{"compound": "Sb_Si point defect near the interface of SiO2 on Si3N4", "system": "site in the amorphous SiO2 film, 1.3 Å off interface 2, bonds to 1 nitrogen and 3 oxygen", "method": "TASK", "remark": "one site in one model; one charge is only metastable; the same calculation in HSE06 missed its lab check", "+1/0 trap level above the valence band edge of amorphous Si3N4 [eV]": -0.37}